Simulation summary

| Compound | Case | Functional | Remark | Result |
|---|---|---|---|---|
| amorphous TiO2 with 4.1 OH per 100 Å² of surface | reaction O-H* + Ti(NMe2)4 → O-Ti(NMe2)3* + HNMe2 (Ti(NMe2)4 = tetrakis(dimethylamido)titanium) at a full inhibitor layer of (dimethylamino)trimethylsilane (bound by SiMe3(NMe2) + H* → SiC3H9* + C2H7N; 3.4 per nm²), less one molecule per cell,, 1.46 nm² cell | r²SCAN+rVV10 | not checked against measurements; one patch of a glass that a learned potential made | ΔE‡ relative to the separated reactants -0.93 eV; ΔE, separated reactants → adsorbed products -1.73 eV; ΔE_rxn (separated reactants → separated products) -1.43 eV |
| amorphous Al2O3 with 7.2 OH per nm² | reaction O-H* + WF6 → O-WF5* + HF, 1.11 nm² cell | optB88-vdW//r²SCAN+rVV10 | r2SCAN+rVV10 missed its lab check on barriers; a higher saddle may lie on the way; one patch of a glass that a learned potential made; other bonds change too; the slab has a lower form | ΔE‡ relative to the separated reactants -0.63 eV |
| amorphous Ta2O5 with 4.7 OH per 100 Å² of surface | reaction O-H* + MoO2Cl2 → O-MoOCl2(OH)* at a full inhibitor layer of trimethoxy(propyl)silane (bound by Si(nPr)(OMe)3 + H* → SiC5H13O2* + CH4O; 1.6 per nm²), 1.27 nm² cell | optB88-vdW//r²SCAN+rVV10 | not checked against measurements; one patch of a glass that a learned potential made; the slab has a lower form | ΔE‡ relative to the separated reactants 0.27 eV; activation energy Ea referenced to the adsorbed state 1.25 eV; shift of the transition-state energy by the inhibitor, inhibited less uninhibited surface, each at its best site 1.81 eV; ΔE, separated reactants → adsorbed products -1.00 eV |
| ZrO2 (amorphous) | reaction Zr-O + H2O → Zr-OH + H-O of one molecule with one Zr-O bond, at one 1.99 Å bond picked for a low transition state, with the attacked Zr bonded to 6 O, and the leaving O to 2 Zr at an angle of 119° to the bond | rev-vdW-DF2 on r²SCAN+rVV10 geometries | barely checked against measurements; a learned potential made the glass; other bonds change too; probably about 0.2 eV too low, to judge by coupled cluster on molecules; the search is unsure in glasses with a metal; the attacked bond doesn't fully break | transition-state energy relative to the gas-phase molecule and pristine glass -0.18 eV; activation barrier ΔE‡ referenced to the molecule's most stable precursor state at the bond 0.17 eV |
| wurtzite-type CoO(0001) surface with a bridging OH coverage of 5.7 nm⁻² (model of the native oxide of Co) | reaction [C6H5N]H* + HfCl4 → [C6H5N]HfCl3* + HCl at a full inhibitor layer of aniline (bound by aniline + OH* → C6H6N* + H2O; 3.6 per nm²), 1.40 nm² cell | HSE06-D3(BJ)//r²SCAN+rVV10 | not checked against measurements; from a constrained structure, not a true saddle; the products lie above the transition state | ΔE‡ relative to the separated reactants 0.86 eV |
| amorphous HfO2 with 6.7 OH per 100 Å² of surface | reaction O-[C3H9Si]* + Hf(MeCp)2Me2 → O-Hf(MeCp)2Me* + [C3H9Si]Me (Hf(MeCp)2Me2 = dimethylbis(methylcyclopentadienyl)hafnium) at a full inhibitor layer of (dimethylamino)trimethylsilane (bound by SiMe3(NMe2) + H* → SiC3H9* + C2H7N; 2.5 per nm²), less one molecule per cell,, 1.19 nm² cell | rev-vdW-DF2//r²SCAN+rVV10 | not checked against measurements; a higher saddle may lie on the way; an unconfirmed saddle; one patch of a glass that a learned potential made | ΔE‡ relative to the separated reactants 2.48 eV; activation energy Ea referenced to the adsorbed state 3.37 eV |
| bare Ru(0001) surface | reaction Ru(tmm)(CO)3 → C7H5O3Ru* + H* (by C-H scission; Ru(tmm)(CO)3 = tricarbonyl(trimethylenemethane)ruthenium) at a full inhibitor layer of pivalic acid (bound by tBuCOOH → C5H9O2* + ½ H2; 3.8 per nm²), 1.57 nm² cell | r²SCAN+rVV10 | not checked against measurements; the inhibitors move aside, over an unknown barrier; the top may be a constrained point on the way into the layer | ΔE‡ relative to the separated reactants 1.00 eV; shift of the transition-state energy by the inhibitor, inhibited less uninhibited surface, each at its best site 4.63 eV |
| amorphous MoO3 slab with a surface OH density of 4.1 per nm², modeling the native oxide on molybdenum | reaction O-H* + Ru(dmpd)2 → O-Ru(dmpd)* + Hdmpd (Ru(dmpd)2 = bis(2,4-dimethylpentadienyl)ruthenium), 1.46 nm² cell | r²SCAN+rVV10 | this method missed its lab check on barriers; from a constrained structure, not a true saddle; one patch of a glass that a learned potential made | ΔE‡ relative to the separated reactants -0.05 eV |
| amorphous SiO2 with 4.1 OH per 100 Å² of surface | reaction O-H* + MoO2Br2 → O-MoO2Br* + HBr at a full inhibitor layer of acetic acid (bound by AcOH + OH* → C2H3O2* + H2O; 3.4 per nm²), 1.45 nm² cell | optB88-vdW//r²SCAN+rVV10 | not checked against measurements; one patch of a glass that a learned potential made; the slab has a lower form | ΔE‡ relative to the separated reactants 0.62 eV; activation energy Ea referenced to the adsorbed state 1.53 eV; shift of the transition-state energy by the inhibitor, inhibited less uninhibited surface, each at its best site 0.62 eV; ΔE, separated reactants → adsorbed products -0.38 eV; ΔE_rxn (separated reactants → separated products) 0.01 eV |
| hydrogenated amorphous silicon carbide (a-SiC:H, 42 at.% H, Si40C44H60 cell) | reaction Si-H + H2O → Si-OH + H2 of one molecule with one Si-H bond, lowest found in a search over such bonds | PBE0-D3(BJ) on r²SCAN+rVV10 geometries | barely checked against measurements; the glass is a bond-switching model; probably about 0.2 eV too low, to judge by coupled cluster on molecules | transition-state energy relative to the gas-phase molecule and pristine glass 1.29 eV |
| amorphous Si3N4 film surface with NH2 and NH site densities of 4.3 and 4.3 nm⁻², respectively | reaction [C6H5S]* + MoCl5 → Cl* + [C6H5S]MoCl4 at a full inhibitor layer of benzenethiol (bound by PhSH + NH2* → C6H5S* + NH3; 3.4 per nm²), less one molecule per cell,, 1.16 nm² cell | HSE06-D3(BJ)//r²SCAN+rVV10 | not checked against measurements; from a constrained structure, not a true saddle; its edge-sharing tetrahedra may be unusually reactive; one patch of a glass that a learned potential made; the slab has a lower form | ΔE‡ relative to the separated reactants 0.76 eV; activation energy Ea referenced to the adsorbed state 2.22 eV |
| bare W(110) surface | reaction MoF6 → MoF6* (between the inhibitors) at a full inhibitor layer of pyridine (bound by pyridine → C5H4N* + ½ H2; 4.7 per nm²), less one molecule per cell,, 1.48 nm² cell | optB88-vdW//r²SCAN+rVV10 | not checked against measurements; the inhibitors move aside, over an unknown barrier; the top may be a constrained point on the way into the layer | ΔE‡ relative to the separated reactants -2.01 eV |
| bare (100) face of TiN | reaction RuCp2 → C10H9Ru* + H* (by C-H scission, on the surface's metal atoms; RuCp2 = bis(cyclopentadienyl)ruthenium) at a full inhibitor layer of pyridine (bound by pyridine → C5H4N* + ½ H2; 4.5 per nm²), less one molecule per cell,, 1.78 nm² cell | r²SCAN+rVV10 | not checked against measurements; a higher saddle may lie on the way; from a constrained structure, not a true saddle; other bonds change too; the inhibitors move aside, over an unknown barrier | ΔE‡ relative to the separated reactants 2.72 eV; activation energy Ea referenced to the adsorbed state 3.31 eV; shift of the transition-state energy by the inhibitor, inhibited less uninhibited surface, each at its best site 1.98 eV |
| Si4O5N2 (amorphous) | reaction Si-N + NH3 → Si-NH2 + H-N of one molecule with one Si-N bond, at one 1.71 Å bond picked as typical, with the attacked Si bonded to 4 N, and the leaving N to 3 Si at angles of 113° and 129° to the bond | PBE0-D3(BJ) on r²SCAN+rVV10 geometries | barely checked against measurements; a learned potential made the glass; other bonds change too; probably about 0.2 eV too low, to judge by coupled cluster on molecules; the attacked bond doesn't fully break | transition-state energy relative to the gas-phase molecule and pristine glass 2.04 eV |
| amorphous SiOCN with 11% H (modelled as Si40O40N18C10H14) | reaction Si-N + HCl → Si-Cl + H-N of one molecule with one Si-N bond, at one 1.72 Å bond picked as typical, with the attacked Si bonded to 2 O and 2 N, and the leaving N to 3 Si at angles of 122° and 127° to the bond | r²SCAN on r²SCAN+rVV10 geometries | barely checked against measurements; the glass is a bond-switching model; probably about 0.2 eV too low, to judge by coupled cluster on molecules; the attacked bond doesn't fully break | transition-state energy relative to the gas-phase molecule and pristine glass 1.74 eV; activation barrier ΔE‡ referenced to the molecule's most stable precursor state at the bond 0.91 eV |
| HfSiO4 (amorphous) | reaction Hf-O + H2O → Hf-OH + H-O of one molecule with one Hf-O bond, at one 2.1 Å bond picked for a low transition state, with the attacked Hf bonded to 5 O, and the leaving O to 3 Hf at angles of 97° and 108° to the bond | r²SCAN+rVV10 | barely checked against measurements; a learned potential made the glass; probably about 0.2 eV too low, to judge by coupled cluster on molecules; the search is unsure in glasses with a metal; the attacked bond doesn't fully break | transition-state energy relative to the gas-phase molecule and pristine glass -0.79 eV; activation barrier ΔE‡ referenced to the molecule's most stable precursor state at the bond 0.47 eV |